Calculated properties

Zr6Ge2N [P-31m, trigonal], ε_biax = -1% in the (11-20) plane
functional: PET-MAD-S 1.6 (machine-learned potential)
E_strained − E_unstrained: 2.641 meV per atom
average in-plane stress (tensile positive): -2.031 GPa

cadmium selenide [P4_2/mnm, tetragonal], ε_biax = +4.5% in the (100) plane
functional: PET-OMat-S (machine-learned potential)
E_strained − E_unstrained: 20.08 meV per atom
average in-plane stress (tensile positive): 2.369 GPa

potassium aluminate [Pbca, orthorhombic], ε_biax = +1.6% in the (001) plane
functional: GGA-PBEsol
E_strained − E_unstrained: 2.135 meV per atom
average in-plane stress (tensile positive): 1.483 GPa

Zn7S5SeTe [R3m, rhombohedral], uniaxially strained by +1.5% along [0001], zero transverse strain
functional: GGA-PBEsol
E_strained − E_unstrained: 1.723 meV per atom
stress along the uniaxial loading direction (positive for tension): 1.970 GPa

BaSr3Pt4Te4 [C2/m], -0.5% uniaxial strain along [010]
functional: r²SCAN
E_strained − E_unstrained: 0.136 meV per atom
stress along the uniaxial loading direction (positive for tension): -0.346 GPa

CdIn2SiO6 [R3, rhombohedral], +1.5% uniaxial deformation along [0001]
functional: r²SCAN
E_strained − E_unstrained: 1.582 meV per atom
stress along the uniaxial loading direction (positive for tension): 3.313 GPa

orthorhombic barium disilicide, ε_biax = -0.75% in the (010) plane
functional: PET-OMAD-S+D3(BJ) (machine-learned potential)
E_strained − E_unstrained: 0.730 meV per atom
average in-plane stress (tensile positive): -0.585 GPa

Pd5Cu4 [I4/mmm, tetragonal], ε_biax = -2% in the (100) plane
functional: PET-MAD-S 1.6 (machine-learned potential)
E_strained − E_unstrained: 7.445 meV per atom
average in-plane stress (tensile positive): -4.421 GPa

BC8 silicon, -3% uniaxial deformation along [110]
functional: DFT-LDA
E_strained − E_unstrained: 8.308 meV per atom
stress along the uniaxial loading direction (positive for tension): -4.776 GPa

CuGaSnSe4 [I-4, tetragonal], ε_biax = -2% in the (001) plane
functional: GGA-PBEsol
E_strained − E_unstrained: 3.836 meV per atom
average in-plane stress (tensile positive): -1.250 GPa

sodium oxide [Fd-3m, cubic], ε_biax = -1% in the (111) plane
functional: PET-OMAD-S+D3(BJ) (machine-learned potential)
E_strained − E_unstrained: 0.605 meV per atom
average in-plane stress (tensile positive): -0.234 GPa

Lu5Se4S [I4/mmm, tetragonal], (001) biaxial strain, ε_∥ = -3%, ε_⊥ = 0
functional: r²SCAN
remark: doubtful
E_strained − E_unstrained: 32.37 meV per atom

Ir2Co3PtAl2 [Pmmm, orthorhombic], ε_biax = -0.5% in the (001) plane
functional: PET-OMat-S (machine-learned potential)
E_strained − E_unstrained: 0.461 meV per atom
average in-plane stress (tensile positive): -1.182 GPa

Hf2Co3Ni4 [C2/m, monoclinic], ε_biax = -0.8% in the (010) plane
functional: SevenNet-l3i5 (machine-learned potential)
E_strained − E_unstrained: 1.430 meV per atom
average in-plane stress (tensile positive): -2.232 GPa

PbGeSeO6 [P312, trigonal], -1.5% uniaxial deformation along [0001]
functional: GGA-PBEsol
E_strained − E_unstrained: 1.087 meV per atom
stress along the uniaxial loading direction (positive for tension): -1.800 GPa

Ti2ZnN [P6_3/mmc, hexagonal], ε_biax = -1% in the (0001) plane
functional: CHGNet 0.3.0 (machine-learned potential)
E_strained − E_unstrained: 1.359 meV per atom
average in-plane stress (tensile positive): -1.785 GPa